Calculations on interstitial O near the interface of SiO2 on Si3N4 (1.9 Å into the amorphous SiO2 from interface 1, bonded to 2 Si at charge +2, bonded to 2 Si at charge -2) with DFT-HSE06 (remark: one site in one model; this method missed its lab check) yield an A_iso(17O) of the atom with the highest spin population, q = -1 of -46.3 MHz.